Calculated properties

| crystal | space group | case | theory | remark | result |
|---|---|---|---|---|---|
| Nb4MnCrB4 (niobium manganese chromium boride) | P4/m, tetragonal | - | PBEsol | - | C33 491.7 GPa; C44 229.6 GPa; polycrystalline Poisson's ratio ν (Hill average) 0.215; polycrystalline P-wave velocity 8.351 km s⁻¹; polycrystalline shear wave velocity 5.032 km s⁻¹; Debye temperature from elastic constants 742.5 K |
| Co4Ag3In3Sn2 intermetallic | R3m, rhombohedral | - | PET-OMat-S (machine-learned potential) | not the ground state | C44 26.58 GPa; polycrystalline Poisson's ratio ν (Hill average) 0.354; polycrystalline P-wave velocity 3.794 km s⁻¹; polycrystalline shear wave velocity 1.804 km s⁻¹; Debye temperature from elastic constants 225.7 K |
| NiCo6Ge (nickel cobalt germanide) | P-6m2, hexagonal | - | r²SCAN | - | polycrystalline P-wave velocity 5.279 km s⁻¹; polycrystalline shear wave velocity 2.272 km s⁻¹; Debye temperature from elastic constants 343.5 K |
| Ni2PdAgIn2 intermetallic | Amm2, orthorhombic | - | MACE-MPA-0 (machine-learned potential) | without LO-TO splitting | ω_max(Γ) 226 1/cm |
| CdHg5S2Te4 | P3m1, trigonal | - | SG4 | - | heat of formation -0.12 eV atom⁻¹ |
| La2PdCuO6 | R-3 | - | SOGGA | - | DOS within ~0.2 eV of EF 0.490 states/eV per atom |
| AcRuCoO6 (actinium ruthenium cobalt oxide) | P-31m, trigonal | - | optPBE-vdW | - | net magnetic moment μ 0.11 μB/atom |
| Hf3Ti3CoSeS | P-6, hexagonal | +1.6% biaxial (0001) strain at constant perpendicular cell length | HSE06 | - | DOS within ~0.2 eV of EF 0.406 states/eV per atom; strain energy 8.395 meV atom⁻¹; average in-plane stress (tensile positive) 5.007 GPa |
| antiperovskite Y3TlC | - | - | optB88-vdW | - | volume per atom 23.5 A^3/atom |
| TiMo2S6 (titanium molybdenum sulfide) | Cm, monoclinic | -1% biaxial strain parallel to (100) | r2SCAN+D3(BJ) | - | volume per atom 17.9 A^3/atom |
| C10H6Cl2N2S2 | P-1, triclinic | pressure: 3 GPa | HSE06+D3 | - | cell parameter a 5.811 angstrom; cell length b 6.974 angstrom; cell parameter along the c axis 12.24 angstrom; density 1.992 g/cm3; avg. NN distance rNN 1.294 angstrom; d_min(N–first shell) 1.291 angstrom |
| Y4CSn2 | I4/mmm, tetragonal | - | HSE06 | - | calculated band gap 0.00 eV |
| Ba4CrCuF12 (barium chromium copper fluoride) | C2/m, monoclinic | - | SevenNet-l3i5 (machine-learned potential) | - | volume per atom 16.7 A^3/atom |
| K3NiO2 | P42/mnm | -3% biaxial strain in the (110) plane | PBEsol | - | spin polarization near the Fermi level -98.06 %; maximum site-projected spin moment 0.753 μ_B; strain energy 9.567 meV atom⁻¹; average in-plane stress (tensile positive) -2.502 GPa |
| LaLuAg2O6 | R32 | - | HSE06 | - | calculated band gap 0.00 eV |
| PtNi3Ge4 (platinum nickel germanide) | Pm, monoclinic | uniaxial [010] strain of +1.5% | r²SCAN | - | volume per atom 14.2 A^3/atom |